First-principles data

crystal, symmetry, method, result
AgGe2SbTe4, Fmm2, r2SCAN+rVV10, plasmonic quality −ε1/ε2 at 633 nm 0.15; sunlight absorbed by an opaque piece 35 %; daylight through a 10 nm film 11 %; width of hyperbolic range 0.00 eV; mean interband ε2 from 800 to 2500 nm 35
V3Zn2N, P4132, r2SCAN, plasmonic quality −ε1/ε2 at 633 nm 0.03; sunlight absorbed by an opaque piece 42 %; daylight through a 10 nm film 22 %; mean interband ε2 from 800 to 2500 nm 45
Ba2Pd2Ge, Fdd2, r2SCAN, plasmonic quality −ε1/ε2 at 633 nm 0.28; sunlight absorbed by an opaque piece 48 %; daylight through a 10 nm film 36 %; width of hyperbolic range 0.00 eV; mean interband ε2 from 800 to 2500 nm 28
Ca5Al5Bi, P-6m2, r2SCAN, plasmonic quality −ε1/ε2 at 633 nm 0.09; sunlight absorbed by an opaque piece 44 %; daylight through a 10 nm film 23 %; width of hyperbolic range 0.00 eV; mean interband ε2 from 800 to 2500 nm 33
Cr2C, Pnnm, r2SCAN, plasmonic quality −ε1/ε2 at 633 nm 0.11; sunlight absorbed by an opaque piece 43 %; daylight through a 10 nm film 22 %; width of hyperbolic range 0.00 eV; mean interband ε2 from 800 to 2500 nm 37
BaSrF2, R-3m, r2SCAN, plasmonic quality −ε1/ε2 at 633 nm 0.14; sunlight absorbed by an opaque piece 60 %; daylight through a 10 nm film 72 %; width of hyperbolic range 0.00 eV; mean interband ε2 from 800 to 2500 nm 11
Sr5Al5Bi, P-6m2, r2SCAN, plasmonic quality −ε1/ε2 at 633 nm 0.17; sunlight absorbed by an opaque piece 46 %; daylight through a 10 nm film 27 %; width of hyperbolic range 0.00 eV; mean interband ε2 from 800 to 2500 nm 27
TiFeAs, P4/nmm, r2SCAN, plasmonic quality −ε1/ε2 at 633 nm 0.13; sunlight absorbed by an opaque piece 41 %; daylight through a 10 nm film 24 %; width of hyperbolic range 0.00 eV; mean interband ε2 from 800 to 2500 nm 48
SrPd, Pnma, r2SCAN, plasmonic quality −ε1/ε2 at 633 nm 0.12; sunlight absorbed by an opaque piece 48 %; daylight through a 10 nm film 41 %; width of hyperbolic range 0.00 eV; mean interband ε2 from 800 to 2500 nm 32
Sb8Te9, R-3m, r2SCAN+rVV10, plasmonic quality −ε1/ε2 at 633 nm 0.10; sunlight absorbed by an opaque piece 32 %; daylight through a 10 nm film 8 %; width of hyperbolic range 0.00 eV; mean interband ε2 from 800 to 2500 nm 37
CeAgAsO, P4/nmm, r2SCAN, plasmonic quality −ε1/ε2 at 633 nm 0.70; sunlight absorbed by an opaque piece 51 %; daylight through a 10 nm film 67 %; width of hyperbolic range 0.00 eV; mean interband ε2 from 800 to 2500 nm 31
BaCdGe, P63/mmc, r2SCAN, plasmonic quality −ε1/ε2 at 633 nm 0.08; sunlight absorbed by an opaque piece 53 %; daylight through a 10 nm film 37 %; width of hyperbolic range 0.00 eV; mean interband ε2 from 800 to 2500 nm 15
La4AgSiN, Cmcm, r2SCAN, plasmonic quality −ε1/ε2 at 633 nm 0.02; sunlight absorbed by an opaque piece 50 %; daylight through a 10 nm film 33 %; width of hyperbolic range 0.00 eV; mean interband ε2 from 800 to 2500 nm 29
BiInSe2, R-3m, r2SCAN+rVV10, plasmonic quality −ε1/ε2 at 633 nm 0.06; sunlight absorbed by an opaque piece 40 %; daylight through a 10 nm film 15 %; width of hyperbolic range 0.00 eV; mean interband ε2 from 800 to 2500 nm 27
CaPd3O4, Pm-3n, r2SCAN, plasmonic quality −ε1/ε2 at 633 nm 0.06; sunlight absorbed by an opaque piece 61 %; daylight through a 10 nm film 47 %; mean interband ε2 from 800 to 2500 nm 11
Y6Te5S, C2/m, r2SCAN+rVV10, plasmonic quality −ε1/ε2 at 633 nm 0.23; sunlight absorbed by an opaque piece 54 %; daylight through a 10 nm film 59 %; width of hyperbolic range 0.00 eV; mean interband ε2 from 800 to 2500 nm 31